DFT results

formula & case & theory & remark & reaction threshold energy from thermochemistry at 0 K [eV] \\
\hline
gas-phase ion-pair formation e⁻ + MoO2(OMe)2 → MoO2(OMe)⁻ + OCH3⁺ (rearranged) + e⁻ & - & PBE0-D3(BJ)//ωB97X-D3(BJ) & not checked against measurements & 9.70 \\
electron-impact cracking of CClI3 gas to CClI2⁺ + I + 2e⁻ & - & B2GP-PLYP-D3(BJ)//ωB97X-D3(BJ) & this method's mean absolute error is over its lab check's limit & 9.18 \\
gas-phase DEA pathway from CF3CF2CH3 to F plus a CH3CF2CF2⁻ ion consisting of weakly bound subunits & parent molecule: 1,1,1,2,2-pentafluoropropane & r²SCAN-D4//ωB97X-D3(BJ) & not checked against measurements & 3.89 \\
F⁻ production by DEA to gas-phase C5F10O with CF3C(O)C(CF3)2 as the neutral fragment & parent molecule: perfluoro(3-methyl-2-butanone) & ωB97M-V//ωB97X-D3(BJ) & not checked against measurements & 1.11 \\
gas-phase dissociative ionization e⁻ + Sn(allyl)2 → Sn(allyl) + allyl⁺ + 2 e⁻ & - & r²SCAN-D4//ωB97X-D3(BJ) & not checked against measurements & 9.87 \\
gas-phase dissociative ionization e⁻ + SnMe3(acac) → SnMe3⁺ + acac + 2 e⁻ & acac: acetylacetonato & r²SCAN-D4//ωB97X-D3(BJ) & not checked against measurements & 9.56 \\
gas-phase dissociative ionization e⁻ + SiH3Ph → SiH3⁺ + Ph + 2 e⁻ & - & CCSD(T)//ωB97X-D3(BJ) & not checked against measurements & 12.26 \\
gas-phase ion-pair formation e⁻ + Sn(CH2Ph)Cl3 → Sn(CH2Ph)Cl2⁺ + Cl⁻ + e⁻ & - & B2GP-PLYP-D3(BJ)//ωB97X-D3(BJ) & not checked against measurements & 7.52 \\
gas-phase DEA reaction GeCl(OH)3 + e⁻ → Ge(OH)3⁻ + Cl & - & CCSD(T)//ωB97X-D3(BJ) & not checked against measurements & 1.66 \\
ionizing collision of an electron with a free ClF3 molecule producing ClF2 + F⁺ + 2e & - & PBE0-D3(BJ)//ωB97X-D3(BJ) & not checked against measurements & 19.32 \\
gas-phase dissociative ionization e⁻ + InMe2Cl → InMe2⁺ + Cl + 2 e⁻ & - & B2GP-PLYP-D3(BJ)//ωB97X-D3(BJ) & not checked against measurements & 10.08 \\
gas-phase DEA reaction LuF3 + e⁻ → LuF2⁻ + F & - & PBE0-D3(BJ)//ωB97X-D3(BJ) & not checked against measurements & 4.94 \\
gas-phase dissociative ionization e⁻ + SiMeF3 → SiF3 + CH3⁺ + 2 e⁻ & - & CCSD(T)//ωB97X-D3(BJ) & not checked against measurements & 14.18 \\
the gas-phase dissociative electron attachment e⁻ + SbMe2(NHMe) → SbMe(NHMe) + CH3⁻ & - & PBE0-D3(BJ)//ωB97X-D3(BJ) & not checked against measurements & 2.46 \\
dissociative electron ionisation of an isolated ZrCl2(OH) molecule into ZrCl2⁺, neutral OH and 2 outgoing electrons & - & B2GP-PLYP-D3(BJ)//ωB97X-D3(BJ) & not checked against measurements & 12.95 \\
the gas-phase ion-pair formation e⁻ + SiFClBr → SiClBr⁺ + F⁻ + e⁻ & - & B2GP-PLYP-D3(BJ)//ωB97X-D3(BJ) & not checked against measurements & 10.60 \\